Calculated properties

Crystal	Symmetry	System	Method	Remark	Result
heterobilayer of antiparallel GaSe-type AlS stacked on HfS2 in the AbC BaaB configuration	-	stacking sequence read from the bottom up, capital letters denote anions, lattice-matched by strain	HSE06 on r2SCAN+rVV10 geometries	not checked against measurements	VBM relative to the vacuum level above (at 0.33 of the way from Γ to K) -6.644 eV; projected weight of the highest-energy valence band state on layer 1 from the bottom 8 %; projected weight of the highest-energy valence band state on layer 2 from the bottom 92 %; conduction band edge at M with respect to the vacuum level above the slab -4.995 eV; CBM weight on layer 1 from the bottom 100 %; CBM weight on layer 2 from the bottom 0.00 %
pristine Rh(111)	-	C atom (in C5H7O2; bonded to O and 2 C, and to Rh of the surface; one of 2 alike) of the adsorbed product of the step Cu(acac)2 → Cu(acac)* + acac*, areal coverage of 1.01 per square nanometer	r2SCAN ΔSCF on r2SCAN+rVV10 geometries	not checked against measurements; the product may have lower forms	XPS chemical shift of C 1s vs. C bonded to 4 H in CH4(g) (adsorbate-free surface work function added) -0.75 eV; carbon 1s chemical shift (initial-state part, relative to carbon bonded to 4 H in CH4 vapour, after adding the work function of the surface without adsorbates) 3.66 eV; final-state (FS) term of the C 1s CLS (ref. C bound to 4 H in CH4 gas, adsorbate-free surface WF added) -4.41 eV
Al3Ru2	I4/mmm, #139	Fe on the Ru site, chemical potentials bounded by the elemental phases or spontaneous vacancy formation, competing compounds not considered	r²SCAN	not checked against measurements	heat of solution of bulk iron at the Ru-rich limit 1.40 eV; heat of solution of bulk iron at the Al-rich limit -0.51 eV
α-cristobalite SiO2(101) with 2.4 OSiMe3 and 2.4 OH per nm²	-	O atom (in a molecule with no bond to the surface; bonded to C and Hf) of intact adsorbed Hf(MeCp)2Me(OMe), coverage 0.61 per nm²	r2SCAN ΔSCF on r2SCAN+rVV10 geometries	not checked against measurements; one of several forms of this termination	core-level O 1s binding-energy shift (relative to O bonded to C and Hf in gaseous Hf(MeCp)2Me(OMe)) -0.97 eV; initial-state part of the O 1s shift (relative to O bonded to C and Hf in gaseous Hf(MeCp)2Me(OMe)) -0.17 eV; final-state (screening) part of the O 1s shift (relative to O bonded to C and Hf in gaseous Hf(MeCp)2Me(OMe)) -0.80 eV
am-In2O3	-	O atom (bonded to 4 In at 2.12 to 2.40 Å), no defects, quench #7	r2SCAN with semicore states	such values missed their lab check; a learned potential made the glass	¹⁷O quadrupolar coupling constant C_Q 3.40 MHz
Ag at the Σ7 (0001) twist grain boundary in hcp Ru	-	solute coverage of one atom per 1.33 nm²	GGA-PBEsol	only its sign in r2SCAN was checked against measurements	free-surface minus interface segregation energy per solute atom (Rice-Wang, negative = embrittling), with the solute at its as-cleaved surface site -0.99 eV
wurtzite AlN (0001) slab model (space group P63mc, 2 cation layers, no substrate)	-	(2×2) cell, F⁻(ads) on the + face, H⁺(ads) on the − face, 3 of each per 33 Å²	HSE06 on r2SCAN+rVV10 geometries	not checked against measurements; sensitive to the arrangement of H; the k-mesh can miss a band edge	IP of the P+ surface 7.67 eV; P+ surface electron affinity 3.92 eV; P− surface electron affinity 0.72 eV
Si–O bond scission by H2PO4⁻(aq) in the As-doped oxide cluster model Si(OH)3-OAs(OH)2	-	3 extra explicit H2O, [etchant] = 1 M, associative pathway	LC-ωPBE-D3(BJ)/SMD//B3LYP-D4	this method missed its lab check; the change with temperature is unreliable	per-bond log10 TST rate (rate in s⁻¹) for 1 M etchant at T = 80 °C 3.5; per-bond log10 TST rate (rate in s⁻¹) for 1 M etchant at T = 160 °C 3.3
N replacing O near the interface of an amorphous Al2O3 layer on amorphous InGa3Zn2O8	-	mixed Ga/In/Zn coordination (1/2/1), 6.3 Å inside a-InGa3Zn2O8 from interface 1	HSE	one site in one model	net magnetic moment (spin only) in charge state +1 0.00 μB; nearest-neighbour distance of the N atom (N–O), q = +1 1.462 Å; IAO charge of the N atom, charge state +1 -0.71 e
near-interfacial P_Si defect with H incorporated in HfSiO4-on-Si(001)	-	interface 1 (HfSiO4 on the upper Si(001) face), 3.2 Å into the Si	HISS	one site in one model; a metastable level in HSE06; its depth differs with its charge; the same calculation in HSE06 missed its lab check	+1/0 CTL with respect to the VBM of Si 0.36 eV
AlBrI* dissociation to AlBr* + I* on the (110) face of Al-terminated D0₂₃ (ZrAl3-type) ZrAl3	-	-	harmonic transition-state theory on RPBE//rev-vdW-DF2	-	log10 of the forward rate constant in s⁻¹ at 200 °C 11.1; log10 of the forward rate constant in s⁻¹ at 300 °C 11.3; log10 of the forward rate constant in s⁻¹ at 400 °C 11.5; base-10 logarithm of the per-site reverse rate constant in s⁻¹ at 300 °C and unit coverages 10.9
alpha-Al2O3	R-3c, #167	defect pair of an O self-interstitial and Si on the Al site, charge 0, spin 1/2, about C1 symmetry, nucleus: Si with 6 O at 1.70 to 1.95 Å, part of the defect, 3.72 Å from the atom with the most spin	r2SCAN on HSE06 geometries	this charge is never the stable one	integrated spin magnetization in the atom's Voronoi volume 0.005 electrons
thermal ALD of RuAl on Al-terminated RuAl(100) from RuCl4, then Al(CH3CH(CH2)CH3)3	-	doses: 10 Pa for 2 s then 100 Pa for 10 s, with 5 s purges	a mean-field microkinetic model on RPBE//rev-vdW-DF2 (worse than guessing on published processes)	this model missed its lab check; growth from the precursor alone may be false; no growth of RuAl; that may be false, as this functional puts deposition too far uphill	net per-cycle Al growth at 100 °C 0.00 atoms/nm²; net per-cycle Ru growth at 100 °C 0.00 atoms/nm²; net per-cycle Al growth at 400 °C 0.00 atoms/nm²; net per-cycle Ru growth at 400 °C 0.10 atoms/nm²
Si–O bond cleavage in Si(OSiH3)3-OSiH3 (a cluster model of SiO2) by H3PO4 in aqueous solution	-	3 extra explicit H2O, [etchant] = 1 M, associative pathway	ωB97M-V/SMD//B3LYP-D4	this method missed its lab check	first transition-state free energy referenced to the reactants at infinite separation (silicon–oxygen bond formation, 25 °C) 62.7 kJ/mol; G_rel of the 1st intermediate (adduct, T = 25 °C, referenced to separated reactants) 55.7 kJ/mol
N replacing O near the interface of an amorphous SiO2 layer on amorphous InGaZnO4	-	6.5 Å from interface 1 on the amorphous InGaZnO4 side	HISS	one site in one model; includes a wider rearrangement of the stack; an unsure charge correction; the same calculation in HSE06 missed its lab check	ε(+5/+4) − E_VBM, a-InGaZnO4 2.27 eV
amorphous multicomponent oxide with In, Ga and Zn cations in a mole ratio of 2:3:1	-	O atom (of those within 4 Å) whose 1s level changes most at interstitial H (charge -1)	LAK ΔSCF on r2SCAN geometries	not checked against measurements; a learned potential made the glass; without the cell's charged background, about 0.2 eV higher per unit of positive charge; some sites aren't minima in HSE06; some sites include a lasting rearrangement of the glass; most sites probably have a lower form	mean O 1s core-level binding-energy shift over the 3 sites bonded to 1 In, 1 Ga and 1 Zn (relative to the O mean in the defect-free film) -0.63 eV
Cu	Fm-3m, #225	Mg-Mg pair (Mg on Cu's site), 108-site cell, d_pair = 3.54 Å, site-to-site distance 3.57 Å, 4 host neighbors in common	r²SCAN	this method missed its lab check on indium's pairs in Cu and Ag	binding energy of the complex (positive if association is favoured) 0.038 eV
cubic O3Y2	-	defect pair of Zr on the Y site and Ca on the Y site, q = +1, S = 1/2, 6-fold and 6-fold coordinated Y sites with mean O–Y distances of 2.28 and 2.28 Å, approximate C1 symmetry	r2SCAN on HSE06 geometries	-	N↑ − N↓ summed over all Ca atoms 0.00 electrons; N↑ − N↓ summed over all O atoms 1.03 electrons; N↑ − N↓ summed over all Y atoms -0.03 electrons; N↑ − N↓ summed over all Zr atoms 0.00 electrons
HfO2	Pca21	Ta on Hf's site, charge 0, spin 1/2, about C1 symmetry, nucleus: Hf with 7 O at 2.04 to 2.25 Å, 3.52 Å from the atom with the most spin	HSE	the electron may be partly the host's own	integrated spin magnetization in the atom's Voronoi volume 0.002 electrons; integrated d spin density inside the atomic PAW sphere 0.001 electrons
wurtzite GaN with 8.33% Zn and 8.33% Ge on the cation sublattice	-	unstressed, one Ga40Zn4Ge4N48 SQS, uniform polarity inversion across the flat-layer hexagonal state	GGA-PBEsol	the same calculation in r2SCAN+rVV10 missed its lab check; real films switch at far lower fields	ideal coercive field from the steepest point of the switching energy profile, forward 37.6 MV/cm; intrinsic switching field from the maximum slope of the energy path, backward 38.0 MV/cm
rutile GeO2	P42/mnm	Cu on Ge's site, net spin 2 μB at charge -1 and 1 μB at charge -2	HSE	such energies were too low in their lab check	vertical emission energy for radiative electron capture at charge state -1 0.43 eV; vertical optical ionization energy, electron to the conduction band, initial charge state -2 2.15 eV; vertical emission energy for radiative capture of a hole by the defect in charge state -2 1.62 eV; vertical photoionisation energy for hole release from charge state -1 3.35 eV
O vacancy plus N close to the interface between amorphous Al2O3 and a MoS2 monolayer	-	1.5 Å from interface 1 on the amorphous Al2O3 side	HSE06+D3(BJ)	one site in one model; includes a wider rearrangement of the stack; a lower structure may be missing; not checked against measurements	N binding energy vs. the free atom, positive when bound, EF at the 1L-MoS2 CBM 4.66 eV
amorphous multicomponent oxide with In, Ga and Zn cations in a mole ratio of 3:1:1	-	O atom (bonded to 3 In and 1 Zn; 3.50 Å from the defect) at interstitial H (charge +1; as a hydroxyl; nearest metals In at 2.6 Å, In at 2.6 Å, In at 2.6 Å, Ga at 2.7 Å and In at 2.8 Å)	HSE06 on r2SCAN geometries	such values missed their lab check; a learned potential made the glass; includes a lasting rearrangement of the glass	¹⁷O quadrupolar coupling constant C_Q 2.43 MHz
amorphous multicomponent oxide with In, Ga and Zn cations in a mole ratio of 1:2:1	-	O atom (bonded to 2 Ga and 1 Zn at 1.85 to 1.95 Å), no defects, quench #5	r2SCAN with semicore states	such values missed their lab check; a learned potential made the glass	¹⁷O quadrupolar coupling constant C_Q 5.34 MHz